Calculated properties

| Compound | System | Theory | Remark | Harmonic vibrational wavenumber ν̃ [cm-1] |
|---|---|---|---|---|
| (101)-oriented alpha-cristobalite SiO2 with 4.9 Q3 Si-OH surface sites per nm² | band of the antisymmetric Hf-Cl stretch of Cl bonded to Hf (mixed with the torsion of OH bonded to Si; one mode per cell) at the reacting site before the step O-HfCl3* + H → O-HfCl2* + HCl (earlier: HfCl4 binds at O-H and loses Cl as HCl), 1.6 nm² supercell | rev-vdW-DF2 | such values missed their lab check in r2SCAN+rVV10; less sure, as it couples to atoms that were held | 353 |